{"compound": "Ag2AuBi", "space_group": "Cmcm", "method": "DFT-r2SCAN", "principal EFG component V_zz at the Au site [×10²¹ V/m²]": -8.77, "η of the EFG at Au": 0.47, "magnitude of the Au quadrupole coupling constant [MHz]": 116, "highest Au NQR frequency [MHz]": 60.1}
{"compound": "CuSSe2SrY", "space_group": "Cmcm", "method": "r²SCAN+SOC", "n_i(600 K) [per cm³]": 1.4e+14}
{"compound": "Ag2BaMg4Zn", "space_group": "R-3m", "method": "DFT-r2SCAN", "principal EFG component V_zz at the Zn site [×10²¹ V/m²]": 0.67, "η of the EFG at Zn": 0.00, "magnitude of the Zn quadrupole coupling constant [MHz]": 1.98, "highest Zn NQR frequency [MHz]": 0.593}
{"compound": "AlIn2Ir2NiTi3", "space_group": "Amm2", "method": "DFT-r2SCAN", "magnitude of the Ir quadrupole coupling constant [MHz]": 476, "highest Ir NQR frequency [MHz]": 251}
{"compound": "CdHgSTe", "space_group": "R3m", "method": "HSE06+SOC", "intrinsic Seebeck coefficient at 300 K with DOS scattering [uV/K]": -52, "intrinsic Seebeck coefficient at 600 K with DOS scattering [uV/K]": -50, "intrinsic Seebeck coefficient at 900 K with DOS scattering [uV/K]": -51}
{"compound": "BaIrNi2", "space_group": "R-3m", "method": "DFT-r2SCAN", "magnitude of the Ni quadrupole coupling constant [MHz]": 1.88, "highest Ni NQR frequency [MHz]": 0.940, "principal EFG component V_zz at the Ir site [×10²¹ V/m²]": 17.0, "η of the EFG at Ir": 0.00, "magnitude of the Ir quadrupole coupling constant [MHz]": 336, "highest Ir NQR frequency [MHz]": 168}
{"compound": "O8PtRbS2", "space_group": "P-1", "method": "DFT-r2SCAN", "average phonon frequency [1/cm]": 467, "T_D derived from the average phonon frequency [K]": 897, "widest phononic band gap [1/cm]": 204, "ZPE [meV/atom]": 86.9, "heat capacity per unit mass at constant volume and 298 K [J/(g K)]": 0.423}
{"compound": "film of cubic indium oxide (100) on cubic lead telluride (100)", "method": "r²SCAN+rVV10 with HSE06 band edges", "remark": "this method missed its lab check", "CBM of In2O3 relative to PbTe [eV]": -0.43}
{"compound": "K2RhO3", "space_group": "P63/mcm", "method": "r²SCAN shifted to the HSE06 gap", "static refractive index n(0)": 2.71, "ε_∞": 8.13, "refractive index at a wavelength of 589 nm": 1.59, "long-wavelength refractive-index anisotropy": 1.906, "refractive-index anisotropy at 589 nm": 1.496, "threshold energy for direct absorption of 1 per micrometer [eV]": 1.66}
{"compound": "(O2)RhF6", "space_group": "P-1", "method": "r²SCAN+rVV10", "volume dependence of the magnetic moment, ∂ln m/∂ln V": 0.19}
{"compound": "HgRhF6", "space_group": "R-3", "method": "DFT-r2SCAN", "principal EFG component V_zz at the Hg site [×10²¹ V/m²]": -1.68, "η of the EFG at Hg": 0.02, "magnitude of the Hg quadrupole coupling constant [MHz]": 15.7, "highest Hg NQR frequency [MHz]": 7.85}
{"compound": "CrMn4Ti5", "space_group": "P4/mmm", "method": "DFT-r2SCAN", "principal EFG component V_zz at the Cr site [×10²¹ V/m²]": 2.11, "η of the EFG at Cr": 0.00, "magnitude of the Cr quadrupole coupling constant [MHz]": 7.64, "highest Cr NQR frequency [MHz]": 3.82}